DFT results

ωB97M-V//r2SCAN+rVV10 predicts that the reaction [C4H8O]H* + HfCl4 → [C4H8O]HfCl3* + HCl at a full inhibitor layer of butanal (bound by butanal + H* → C4H9O*; 3.0 per nm²), less one molecule per cell, on hydroxylated monoclinic ZrO2(-111), with 4.5 bridging OH per nm² (1.33 nm² cell) (remark: not checked against measurements) has a reaction energy (from the separated reactants to the separated products) of -0.82 eV.

RPBE//r2SCAN+rVV10 gives the reaction AsH2* + H* → AsH* + H2(g) (elimination from an adsorbed fragment; the group's H leaves with the other site's H) at neighbouring atoms of two dimers in one row (Ge-AsH2 and Ge-H) on otherwise H-covered Si(001)-2×1 (2.36 nm² cell) (remark: not checked against measurements) a reaction energy (to the separated products) of 0.75 eV.

optB88-vdW//rev-vdW-DF2 predicts that the reaction AlBr3* → AlBr2* + Br* on Mo(111) (remark: this method puts whole depositions too far uphill) has a reaction energy (each species adsorbed separately) of -0.39 eV.

r2SCAN+rVV10//rev-vdW-DF2 gives cyclo[CH(O)CH2CH2CHCHCH2CH2CH]* → cyclo[CCH2CH2CH(O)CHCH2CH2CH]* + H* on Ru(0001) (remark: not checked against measurements) a reaction energy (each species adsorbed separately) of -0.50 eV.

RPBE//rev-vdW-DF2 predicts that the reaction Al(EtCp)Cl* → AlCl* + (EtCp)* on Al/Ni-terminated NiAl(110) (remark: this method puts whole depositions too far uphill) has a reaction energy (each species adsorbed separately) of 0.52 eV.

r2SCAN+rVV10//rev-vdW-DF2 predicts that the reaction HiPr-amd* → iPr-amd* + H* on Ni-terminated δ-Ni2Si(100) (axes b < a < c) (HiPr-amd: N,N'-diisopropylacetamidine, iPr-amd: N,N'-diisopropylacetamidinate) (remark: not checked against measurements) has a reaction energy (each species adsorbed separately) of 0.03 eV.

r2SCAN on r2SCAN+rVV10 geometries predicts that the reaction Si-H + NH3 → Si-NH2 + H2 of one molecule with one Si-H bond in hydrogenated amorphous silicon-carbon alloy (a-SiC:H) with 42 at.% H (model composition Si40C44H60) (mean of representative bonds, n = 3) (remark: the same calculation in r2SCAN+rVV10 missed its lab check on reaction energies; the glass is a bond-switching model) has a reaction energy (from the free gas and the empty glass, with the by-product removed to the gas, negative if favourable) of 0.17 eV.

r2SCAN+rVV10//rev-vdW-DF2 predicts that the decomposition AlF2I* → AlFI* + F* over Al-terminated γ-TiAl(110) (remark: this method puts whole depositions too far uphill; the slab's lower magnetic state isn't used) has a reaction energy (each species adsorbed separately) of 0.51 eV.

RPBE//rev-vdW-DF2 gives Mo(NH2)(HI)I_ads → Mo(NH2)I_ads + HI_ads on Mo2N(001) (β phase, Mo/N surface termination) (remark: this method puts whole depositions too far uphill; the program warned about an electronic state) a reaction energy (each species adsorbed separately) of 0.06 eV.

HSE06-D3(BJ)//r2SCAN+rVV10 gives the reaction Si-H* + SnCl4 → Si-Cl* + SnHCl3 on (110)-oriented silicon terminated with one hydrogen per topmost surface atom (A = 1.25 nm² per cell) (remark: not checked against measurements) a reaction energy (from the separated reactants to the adsorbed products) of -0.64 eV, a reaction energy (from the separated reactants to the separated products) of -0.25 eV and a desorption energy of the gaseous product of 0.39 eV.

r2SCAN+rVV10//rev-vdW-DF2 gives the reaction AlH(N(CH3)2)2* → AlH(N(CH3)2)* + N(CH3)2* on Al-terminated Al3Ta(110) (remark: this method puts whole depositions too far uphill) a reaction energy (each species adsorbed separately) of 0.60 eV.

optB88-vdW//r2SCAN+rVV10 predicts that the reaction N-H* + AlMe2(OiPr) → N-AlMe2* + iPrOH (AlMe2(OiPr) = isopropoxodimethylaluminium) on amorphous Si3N4 film surface with NH2 and NH site densities of 4.3 and 4.3 nm⁻², respectively (A = 1.16 nm² per cell) (remark: not checked against measurements; its edge-sharing tetrahedra may be unusually reactive; one patch of a glass that a learned potential made; the slab has a lower form) has a reaction energy (from the separated reactants to the adsorbed products) of -1.65 eV, a reaction energy (from the separated reactants to the separated products) of -0.65 eV and a desorption energy of the gaseous product of 0.99 eV.

RPBE//rev-vdW-DF2 gives the bond scission of adsorbed HCHO that gives HCO* and H* on copper (111) (remark: not checked against measurements) a reaction energy (each species adsorbed separately) of 0.20 eV.

r2SCAN+rVV10//rev-vdW-DF2 gives the reaction Ir(MeCp)(cod)* → Ir(cyclo[C(CH2)CHCHCHCH])(cod)* + H* on Ir(211) (cod: 1,5-cyclooctadiene) (remark: this method puts whole depositions too far uphill) a reaction energy (each species adsorbed separately) of -1.21 eV.

rev-vdW-DF2//r2SCAN+rVV10 predicts that the reaction AsH3 → AsH2* + H* (with the H going to the surface's O, opening one of the surface's Si-O bonds) on amorphous SiO2 with a methylated surface, used as a model of SiOCH, having 2.8 Si-CH3 and 1.4 OH per square nanometer (A = 1.45 nm² per cell) (remark: not checked against measurements; one patch of a glass that a learned potential made; the slab may have a lower form) has a reaction energy (from the separated reactants to the adsorbed products) of 1.45 eV.

HSE06-D3(BJ)//r2SCAN+rVV10 predicts that the reaction O-H* + Hf(NEtMe)4 → O-Hf(NEtMe)3* + HNEtMe (Hf(NEtMe)4 = tetrakis(ethylmethylamido)hafnium) on OH-terminated amorphous Ta2O5 (4.7 OH nm⁻²) (A = 1.27 nm² per cell) (remark: not checked against measurements; one patch of a glass that a learned potential made; the slab has a lower form) has a reaction energy (from the separated reactants to the adsorbed products) of -3.11 eV, a reaction energy (from the separated reactants to the separated products) of -2.08 eV and a desorption energy of the gaseous product of 1.03 eV.

optB88-vdW//r2SCAN+rVV10 predicts that the reaction O-H* + HfI4 → O-HfI3* + HI on OH-terminated amorphous HfO2 (6.7 OH nm⁻²) (A = 1.19 nm² per cell) (remark: not checked against measurements; one patch of a glass that a learned potential made) has a reaction energy (from the separated reactants to the adsorbed products) of -2.33 eV, a reaction energy (from the separated reactants to the separated products) of -1.78 eV and a desorption energy of the gaseous product of 0.55 eV.

optB88-vdW//rev-vdW-DF2 gives the elementary step Hf(NH2)Cl3* → Hf(NH)Cl3* + H* at the Hf/N-terminated (100) surface of HfN (remark: this method puts whole depositions too far uphill; the program warned about an electronic state) a reaction energy (each species adsorbed separately) of -0.38 eV.

rev-vdW-DF2//r2SCAN+rVV10 predicts that the reaction RuCpEt(CO)2 → Ru(C5H5)Et(CO)* + CO (RuCpEt(CO)2 = dicarbonyl(cyclopentadienyl)(ethyl)ruthenium) on amorphous Al2O3 with 7.2 OH per nm² (1.11 nm² cell) (remark: not checked against measurements; one patch of a glass that a learned potential made; the slab has a lower form) has a reaction energy (from the separated reactants to the adsorbed products) of 0.68 eV, a reaction energy (from the separated reactants to the separated products) of 0.96 eV, a reaction energy (from the separated reactants to the separated products, with the surface annealed) of 0.90 eV and a desorption energy of the gaseous product of 0.28 eV.

optB88-vdW//rev-vdW-DF2 gives the bond scission of adsorbed CH3CH2O that gives CH3CHO* and H* on cobalt (0001) (remark: not checked against measurements) a reaction energy (each species adsorbed separately) of 0.40 eV.

optB88-vdW//rev-vdW-DF2 predicts that C5H6(ad) → C5H5(ad) + H(ad) on RuAl(100) (Al-terminated) (remark: not checked against measurements) has a reaction energy (each species adsorbed separately) of 0.01 eV.

RPBE//r2SCAN+rVV10 gives the reaction AcOH → OAc* + H* (by O-H scission, with further changes of bonds; AcOH = acetic acid) on bare C54-TiSi2(001) (1.57 nm² cell) (remark: not checked against measurements; other bonds change too; the slab has a lower form) a reaction energy (from the separated reactants to the adsorbed products) of -1.39 eV.

rev-vdW-DF2 gives the splitting of surface-bound PO into adsorbed oxygen and phosphorus atoms on Al/Sc-terminated Al3Sc(111) (remark: not checked against measurements) a reaction energy (each species adsorbed separately) of -2.03 eV.

r2SCAN on r2SCAN+rVV10 geometries gives the reaction Si-O + H2O → Si-OH + H-O of one molecule with one Si-O bond in carbon-doped oxide (SiCOH) with two CH3 for every three Si (amorphous Si27C18O45H54 model) (lowest located in a site search for this bond type) (remark: the same calculation in r2SCAN+rVV10 missed its lab check on reaction energies; the glass is a bond-switching model) a reaction energy (from the free gas and the empty glass, negative if favourable) of -0.33 eV.

RPBE//r2SCAN+rVV10 gives the etch step *InF + HCl(g) → *InF-Cl + H (on 1 O) (HCl splitting its H-Cl bond) on fluorinated bixbyite In2O3(111) surface with 3.4 bridging F/nm² (at a site with one In that starts bonded to O at 2.15, O at 2.16, O at 2.20, O at 2.25, O at 2.27 and F at 2.28 Å, 1.78 nm² cell) (remark: not checked against measurements; other bonds change too; the product isn't quite the equation's) a reaction energy (from the separated reactants to the product) of -0.65 eV.

rev-vdW-DF2 gives SiClF2* → SiClF* + F* on the Si-terminated NbSi2(10-12) surface (remark: not checked against measurements) a reaction energy (each species adsorbed separately) of 0.26 eV.

optB88-vdW//rev-vdW-DF2 predicts that decomposition of adsorbed SiCl2SiCl3 to adsorbed SiCl3 and adsorbed SiCl2 on Co/Si-terminated CoSi2(110) (remark: not checked against measurements) has a reaction energy (each species adsorbed separately) of -0.30 eV.

rev-vdW-DF2//r2SCAN+rVV10 gives the etch step *Al + *OH + HF(g) + NH3(g) → *Al-F + H2O(g) + NH3(g) (HF turning OH into H2O, with NH3 as the proton's relay) on AlN(0001), with OH on three in four of the top Al atoms and H2O on the rest (1.00 nm² cell) (remark: not checked against measurements; the polar slab has an unscreened field; the surface is metastable, as it has a lower form) a reaction energy (from the separated reactants to the separated products, at the best site found) of -0.49 eV.

rev-vdW-DF2//r2SCAN+rVV10 predicts that the reaction Hf(NEtMe)4 → C12H31HfN4* + H* (by C-H scission; Hf(NEtMe)4 = tetrakis(ethylmethylamido)hafnium) at a full inhibitor layer of pyridine (bound by pyridine → C5H4N* + ½ H2; 4.7 per nm²) on clean tungsten (110) surface (A = 1.48 nm² per cell) (remark: not checked against measurements; the inhibitors move aside, over an unknown barrier) has a reaction energy (from the separated reactants to the adsorbed products) of 0.77 eV.

RPBE//rev-vdW-DF2 gives SiI4(ads) → SiI3(ads) + I(ads) on Si-terminated tetragonal MoSi2(112) (remark: not checked against measurements; an adsorbate has partly split) a reaction energy (each species adsorbed separately) of -0.58 eV.

rev-vdW-DF2 predicts that SiICH2CHCH2(ads) → SiCH2CHCH2(ads) + I(ads) on Si-terminated PtSi(011) (axes b < a < c) (remark: not checked against measurements) has a reaction energy (each species adsorbed separately) of -0.23 eV.

optB88-vdW//rev-vdW-DF2 predicts that the elementary step SiH2Cl2* → SiHCl2* + H* at the Co/Si-terminated (100) surface of CoSi (remark: not checked against measurements) has a reaction energy (each species adsorbed separately) of 0.06 eV.